Computed values

La2AsTe in No. 194 by r²SCAN -> elastic stiffness c33 106.5 GPa, elastic stiffness c44 47.28 GPa, Hill-averaged Poisson ratio 0.267, speed of sound (longitudinal, polycrystalline) 4.195 km/s, speed of sound (shear waves, polycrystal) 2.365 km/s, θ_D^el 246.1 K
CuAuNiSn2 in P3m1 by LDA -> elastic stiffness c33 240.9 GPa, elastic stiffness c44 32.49 GPa, Hill-averaged Poisson ratio 0.363, speed of sound (longitudinal, polycrystalline) 4.050 km/s, speed of sound (shear waves, polycrystal) 1.880 km/s, θ_D^el 246.0 K
Na2LiCoH6 in P-3m1 by r²SCAN -> elastic stiffness c33 73.79 GPa, elastic stiffness c44 6.91 GPa, Hill-averaged Poisson ratio 0.210, speed of sound (longitudinal, polycrystalline) 4.879 km/s, speed of sound (shear waves, polycrystal) 2.955 km/s, θ_D^el 444.9 K
NiMo8 in No. 139 by PBEsol -> elastic stiffness c33 412.4 GPa, elastic stiffness c44 87.00 GPa, Hill-averaged Poisson ratio 0.353, speed of sound (longitudinal, polycrystalline) 6.116 km/s, speed of sound (shear waves, polycrystal) 2.918 km/s, θ_D^el 397.3 K
PbMg2Se2Te in No. 156 by PBEsol -> elastic stiffness c33 95.32 GPa, elastic stiffness c44 36.91 GPa, Hill-averaged Poisson ratio 0.271, speed of sound (longitudinal, polycrystalline) 3.969 km/s, speed of sound (shear waves, polycrystal) 2.224 km/s, θ_D^el 253.2 K
Cu2TiN2 in P-3m1 by LDA -> elastic stiffness c33 252.5 GPa, elastic stiffness c44 98.50 GPa, Hill-averaged Poisson ratio 0.294, speed of sound (longitudinal, polycrystalline) 7.131 km/s, speed of sound (shear waves, polycrystal) 3.852 km/s, θ_D^el 600.4 K
Co2NiAl4 in R-3m by PBEsol -> elastic stiffness c33 266.0 GPa, elastic stiffness c44 90.05 GPa, Hill-averaged Poisson ratio 0.248, speed of sound (longitudinal, polycrystalline) 7.280 km/s, speed of sound (shear waves, polycrystal) 4.216 km/s, θ_D^el 597.3 K
BaCa2Zn2CdIn in R3m by PBEsol -> elastic stiffness c33 31.82 GPa, elastic stiffness c44 15.27 GPa, Hill-averaged Poisson ratio 0.283, speed of sound (longitudinal, polycrystalline) 3.295 km/s, speed of sound (shear waves, polycrystal) 1.811 km/s, θ_D^el 196.3 K
Zr3TiIn2C2 in No. 156 by PBEsol -> elastic stiffness c33 237.1 GPa, elastic stiffness c44 81.82 GPa, Hill-averaged Poisson ratio 0.216, speed of sound (longitudinal, polycrystalline) 6.001 km/s, speed of sound (shear waves, polycrystal) 3.613 km/s, θ_D^el 461.5 K
Pd9AuSn2 in No. 123 by HSE06 -> elastic stiffness c33 204.1 GPa, elastic stiffness c44 56.29 GPa, Hill-averaged Poisson ratio 0.378, speed of sound (longitudinal, polycrystalline) 4.261 km/s, speed of sound (shear waves, polycrystal) 1.885 km/s, θ_D^el 252.2 K